First-principles data

| Crystal | Symmetry | Functional | Remark | Energy of formation [eV per atom] |
|---|---|---|---|---|
| Zr4GeAlC2 | P-6m2 | LAK | doubtful: it includes the strain energy of another functional's geometry | -0.8 |
| RbSnI3 | Pm-3m | DFT (PBE) | - | -1.0 |